First-principles data

According to LDA on r2SCAN+rVV10 geometries, a free-standing (001) slab of tetragonal (P42/nmc) Hf0.5Zr0.5O2 with 6 cation layers (indices based on a 3.6 × 3.6 × 5.2 Å unit cell, alternating Hf/Zr layers, 2 extra O (peroxo) per 26 Å² on each side) (remark: not checked against measurements; it may have no barrier to the lower form; only metastable) has an E_surf (mean of both faces, relative to the crystal and free O2 at 0 K) of 1.60 J m-2, a total energy referenced to the bulk monoclinic (P21/c) crystal and isolated O2 molecules at T = 0 K of 510.6 meV per cation and an absolute vacuum-level difference between the two surfaces of 0.00 eV.
At the r²SCAN level, an O atom (neighbours Zn at 1.94 Å (which has 4 O), Ga at 1.99 Å (5 O), Zn at 2.16 Å (5 O), In at 2.27 Å (6 O)) in non-crystalline In–Ga–Zn oxide with [In]:[Ga]:[Zn] = 2:1:3 (sample 6, generated by quenching, no defect introduced) (remark: not checked against measurements; a learned potential made the glass) shows an initial-state ΔBE(O 1s) vs. the O mean in the defect-free film of -0.60 eV.
At the RPBE//rev-vdW-DF2 level, Rh(EtCp)(chd) adsorbed on Rh(211) precovered with 11.2 H per nm² (1.78 nm² cell, chd: 1,3-cyclohexadiene) (remark: the same calculation in rev-vdW-DF2 missed its lab check on clean surfaces; an adsorbate's ring lies on the surface, and has nearly left its metal; it binds differently on the clean surface) shows a change in adsorption energy relative to the clean surface (positive = weaker binding) of 0.90 eV.
At the RPBE//r2SCAN+rVV10 level, the etch step (*N)2Si(OH)2 + HF(g) → (*N)SiF(OH)2 + *NH (HF breaking the Si-N back bond; once the site has reacted with 1 H2O; the site also has a dative bond to *NH2) on β-Si3N4(0001) with 6.0 NH2 and 6.0 NH per nm² (1.50 nm² cell) (remark: not checked against measurements; includes the relief of any strain from the step before; other bonds change too) shows an energy change on forming the product from the separated reactants of -1.91 eV.
At the r2SCAN+rVV10 level, a single ruthenium adatom at an A-type step, with its square microfacet, on Pd(111) (remark: the adatom is metastable, as it's lower once it enters or rearranges the surface; the slab's magnetism may be an artefact) shows a step-foot site energy referenced to the terrace of -1.145 eV.
According to r²SCAN, Ru substituting for Co at the Σ9 (221)[1-10] symmetric tilt grain boundary in fluorite CoSi2 (substituting on the most compressed Co site, one solute atom per 1.27 nm²) (remark: not checked against measurements) has a solute segregation energy, referenced to a substitutional site in bulk CoSi2 (negative values favour segregation) of -0.37 eV.
At the rev-vdW-DF2 level, atomic Cl coadsorbed with a pre-existing I adlayer (6.5 atoms nm⁻²) on Si-terminated TaSi2(10-12) (1.53 nm² surface supercell) (remark: the surface itself rearranges; the search may have missed a lower arrangement of the layer) shows a shortest interfacial Cl–Si bond, adsorbate Cl to surface Si of 2.28 Å and a shortest interfacial Cl–Ta bond, adsorbate Cl to surface Ta of 2.62 Å.
At the harmonic transition-state theory on r2SCAN+rVV10//rev-vdW-DF2 level, SiH2I2(ads) → SiH2I(ads) + I(ads) over O-precovered (12.3 per nm²) Ru/Si-terminated RuSi(110) of the CsCl type (0.97 nm² surface supercell) (remark: the same calculation in rev-vdW-DF2 missed its lab check on clean surfaces' barriers; the surface itself rearranges; the layer rearranges into a lower form than its reference; it may split as it lands; the layer has a lower arrangement that the search missed; counts from the reactant's rearranged layer; the search may have missed a lower arrangement of the layer; may include a further rebuilding of the surface) shows a log10 of the forward rate constant in s⁻¹ at 200 °C of -2.4, a log10 of the forward rate constant in s⁻¹ at 300 °C of 0.3 and a log10 of the forward rate constant in s⁻¹ at 400 °C of 2.2.
At the optB86b-vdW on r2SCAN geometries level, Bi impurity in Ir (Fm-3m) (remark: the same calculation in r2SCAN missed its lab check on differences between solutes) shows an equilibrium vacancy-mechanism diffusion activation energy Q, measured from its lowest-energy site of 3.53 eV.
At the r2SCAN+rVV10 level, a bilayer of α-In2Se3-type Ga2Te3 (fourfold side down) in AbBcA BcCaB stacking (stacking sequence read from the bottom up, capital letters denote anions) (remark: rough, as the gap is nearly or fully closed; a layer's own planes slip at some shifts, so it may keep its form only by symmetry) shows an interlayer gap Δz between the interfacial atomic planes of 3.414 Å, an interlayer shear frequency ωS in the rigid-layer model of 11.7 1/cm and an out-of-plane rigid-layer mode frequency of 18.3 1/cm.
According to harmonic transition-state theory on optB88-vdW//rev-vdW-DF2, the surface step CH3OH* + Cl* → CH3O* + HCl* on an Mo(110) slab carrying 5.3 preadsorbed Cl atoms per nm² (1.12 nm² surface supercell) (remark: the same calculation in rev-vdW-DF2 missed its lab check on clean surfaces' barriers; the layer rearranges into a higher form than its reference, and a lower one may exist) has a log10 of the forward rate coefficient in s⁻¹ per surface site at 200 °C, for unit coverages of the reactants of 5.1, a log10 of the forward rate coefficient in s⁻¹ per surface site at 300 °C, for unit coverages of the reactants of 6.6 and a log10 of the forward rate coefficient in s⁻¹ per surface site at 400 °C, for unit coverages of the reactants of 7.6.
At the ωB97M-V//ωB97X-D3(BJ) level, the gas-phase channel e⁻ + Fe(CO)3·C4H8O → Fe(CO)3⁺ + C4H8O + 2 e⁻ (thf: tetrahydrofuran) (remark: not checked against measurements; far from the other functionals) shows a thermochemical threshold Eth(0 K) of 7.63 eV.
According to rev-vdW-DF2, the band of the antisymmetric deformation of CH3 bonded to Si (6 modes per cell) at the reacting site before the step O-SiMe3* + SiCl4 → O-SiCl3* + SiMe3Cl (earlier: SiMe3(NMe2) binds at O-H and loses NMe2 as HNMe2) on α-cristobalite SiO2(101) with 4.9 single silanols per nm² (1.6 nm² cell) (remark: such values missed their lab check in r2SCAN+rVV10) has a harmonic band position averaged over modes with intensities as weights of 1414 1/cm.
At the ωB97M-V//ωB97X-D3(BJ) level, the gas-phase ion-pair formation e⁻ + Hf(NMe2)(OH)3 → Hf(OH)3⁻ + NMe2⁺ (rearranged) + e⁻ (remark: not checked against measurements) shows a thermochemical threshold Eth(0 K) of 9.29 eV.
At the GGA-PBEsol level, Bi_1 on clean GaN(10-10) (adsorption only, no surface reaction) (remark: the same calculation in r2SCAN+rVV10 missed its lab check) shows an Eb = E_slab + E_atom − E_slab+atom of 2.21 eV.
At the LAK on r2SCAN geometries level, a Ga atom (bonded to 4 O; 3.74 Å from the defect) at an O vacancy (charge 0; the missing O was bonded to 3 Ga; nearest metals Ga at 1.6 Å, Ga at 1.6 Å, Ga at 2.7 Å, Ga at 3.1 Å and Ga at 3.6 Å) in amorphous-phase Ga2O3 (remark: such values missed their lab check; a learned potential made the glass) shows a ⁷¹Ga C_Q of -10.1 MHz.
At the GGA-PBEsol level, a single Pd adatom at an A step (with a square microfacet) of Pt(111) (remark: the same calculation in r2SCAN+rVV10 missed its lab check on metal adatoms) shows an E_ads at the step foot (vs. free atom, negative = bound) of -4.443 eV.
At the r2SCAN+rVV10 on rev-vdW-DF2 geometries level, an ordered monolayer of the phosphonic acid C12H24F3O3P (R-PO(OH)2 → RPO3H* + ½ H2, R = 12,12,12-trifluorododecyl) on bare Cu(100) substrate (molecular coverage 4.51 nm⁻², 2 per periodic cell) (remark: not checked against measurements) shows a reaction energy per molecule relative to the uncoated surface and gas-phase molecules (negative = favorable) of -3.01 eV and a substrate work function before coating of 4.65 eV.
According to LAK on r2SCAN geometries, an In atom (bonded to 6 O and 1 H; to 6 O without the defect; 2.35 Å from the defect) at interstitial H (charge -1; as H on metal; nearest metals Zn at 1.6 Å, In at 2.4 Å, Ga at 2.9 Å, In at 3.0 Å and In at 3.0 Å) in non-crystalline In–Ga–Zn oxide with [In]:[Ga]:[Zn] = 4:1:1 (remark: such values missed their lab check, which had only other elements; a learned potential made the glass; usually not the lowest form at this charge) has a ¹¹⁵In C_Q of 260 MHz.
At the LAK with a full core hole on r2SCAN geometries level, an O atom (neighbours Ga at 1.84 Å (which has 4 O), Ga at 1.89 Å (4 O), Zn at 1.96 Å (4 O)) in non-crystalline In–Ga–Zn oxide with [In]:[Ga]:[Zn] = 1:4:1 (quenched, defect-free, sample ID 7, 1 eV broadening applied, energy calibrant: measured ZnO peak) (remark: not checked against measurements; a learned potential made the glass) shows an O K-edge XAS peak cross-section (1st of 4 peaks) of 0.85 Mb, a X-ray absorption cross-section σ at the 2nd of 4 O K-edge peaks of 1.17 Mb, a peak absorption cross section σ_peak at the oxygen K edge (3rd peak out of 4) of 0.98 Mb and an O K-edge XAS intensity at the top of peak 4 of 4 (as a cross section) of 0.38 Mb.
At the ωB97X-D3(BJ) level, gaseous VCpF (name: (cyclopentadienyl)fluorovanadium) shows a vibrational zero-point energy of 2.357 eV.
At the RPBE//r2SCAN+rVV10 level, the ligand transfer F* + Hacac → acac* + HF, which hands acac to a top Li atom (originally bonded to 5 F) on LiF(100) (surface unit cell of 1.18 nm²) (remark: r2SCAN+rVV10 missed its lab check on barriers; a higher saddle may lie on the way; a lower path may exist; includes a rearrangement after desorption; the barrier may be largely the molecule's release from another site; the saddle may be that of another motion) shows a max_(i<j) (Ej − Ei) along the reaction path, including desorption of 1.90 eV.
According to r²SCAN, Ta (Im-3m) (under (123)[-1-11] shear, all other stress components relaxed) has a τ_true at shear strain γ = 1.4% of 0.78 GPa, a τ_true at shear strain γ = 3.5% of 1.99 GPa, a τ_true at shear strain γ = 7% of 3.89 GPa, a τ_true at shear strain γ = 10.5% of 5.24 GPa and a τ_true at shear strain γ = 14% of 5.75 GPa.
According to GGA-PBEsol, Pt_i migration in A-La2O3 (path: the lowest for long-range travel within one plane, charge 0) (remark: a rival form or path lies close; not checked against measurements) has a lowest eigenvalue of the saddle-point elastic dipole tensor relative to the orientation-averaged ground state (positive for lattice expansion) of -6.4 eV, an intermediate principal value of the saddle-point elastic dipole tensor relative to the orientation-averaged ground state (positive = expansive) of -1.6 eV and a largest principal value of the saddle-point elastic dipole tensor relative to the orientationally averaged ground-state dipole tensor (positive for lattice expansion) of 0.5 eV.
At the r²SCAN level, a S dopant on an O site complexed with a Na dopant on a Zn site in wurtzite ZnO (P63mc) (ground-state structure at each charge state q) (remark: not checked against measurements) shows a lowest principal elastic dipole moment at charge +3 and EF = Ev (positive sign: defect expands the lattice) of 23.2 eV, an elastic dipole tensor, middle principal component, q = +3, EF at VBM, positive if the defect expands the lattice of 26.2 eV and a maximum eigenvalue of the elastic dipole tensor Pij for q = +3 and EF = E_VBM (positive = expansive) of 28.4 eV.
According to PBE0-D3(BJ)//ωB97X-D3(BJ), the gas-phase protolysis Pt(CH3O)(CH3)2Cp + CH3OH → Pt(CH3O)2(CH3)Cp + CH4 (remark: the same calculation in ωB97M-V missed its lab check on activation energies; part of the path wasn't followed, so the barrier may be higher) has an enthalpy of activation at 298 K (singlet pathway, from separated reactants) of 146.1 kJ mol⁻¹.
At the HISS + one-dimensional multiphonon theory with HSE06 coupling level, Al on Ge's site next to In on Ge's site in diamond-cubic Ge (Fd-3m) (net spin 1 μB at charge -1 and 0 μB at charge -2) (remark: the pair isn't bound at some charges; from an extrapolated curve; other routes probably dominate; such values missed their lab check badly, and real capture can be far faster) shows a direct MPE hole capture cross section at 300 K (initial charge -2) of 2.2e-17 cm².
According to r²SCAN, an interstitial H atom complexed with a C dopant on a Si site in zinc-blende SiGe (an ordered alloy, charge 0, C3v symmetry, local vibrational mode: the 3rd highest of 4, 2-fold degenerate) has a KE(defect C)/KE(mode) of 0.85, a KE(defect H)/KE(mode) of 0.06, a fraction of the mode's kinetic energy on a Ge atom 2.06 Å from the defect's C atom (largest fraction among 3 such atoms) of 0.03, a 2nd largest fractional contribution to the mode kinetic energy among the 3 Ge neighbours 2.06 Å away from the C of the defect of 0.03 and a mode KE fraction on one Ge at 2.06 Å from defect C (3rd highest of 3 values) of 0.03.
At the ωB97X-D3(BJ) level, the gas-phase protolysis Sc(Me-amd)Cp2 + HI → Sc(Me-amd)CpI + CpH (Me-amd: N,N'-dimethylacetamidinate) shows an activation entropy ΔS‡ at 298 K and 1 bar for the singlet pathway from isolated reactants of -167.4 J/(mol K) and a ZPVE term in the enthalpy barrier for the singlet channel with respect to infinitely separated reactants of 1.8 kJ mol⁻¹.
At the HISS level, an O vacancy with added H and F near the interface of SiO2 on Si(001) (model 2) (0.8 Å into the Si from interface 1) (remark: one site in one model; shallow levels aren't counted) shows a charge state of lowest formation energy over the whole Si band gap of 0.00 e.
According to r2SCAN ΔSCF on HSE06 geometries, a Ga atom (bonded to 1 O at 2.08 Å and 2 As at 2.62 to 2.66 Å; 0.0 Å from the defect's centre; 0.1 Å into the GaAs from the interface) at a Ga dangling bond (backed by two As and one O) (charge -1; 0.1 Å into the GaAs from the interface) in a stack of Al2O3/Ga-terminated GaAs(001) (remark: atoms' shifts narrowly missed their lab check; one small model of the interface) has a Ga 2p binding energy minus its average over interior sites of the GaAs without the defect of -1.06 eV.
According to r²SCAN, an O atom (bonded to 1 Ga and 2 Zn; 2.97 Å from the defect) at an O vacancy (charge +2; the missing O was bonded to 4 Zn; nearest metals Zn at 2.3 Å, Zn at 2.4 Å, Zn at 2.4 Å, Zn at 3.3 Å and Zn at 3.4 Å) in amorphous-phase InGaZnO4 (remark: such values missed their lab check; a learned potential made the glass) has a C_Q(¹⁷O) of 4.67 MHz and an asymmetry parameter of the nuclear quadrupole interaction of 0.16.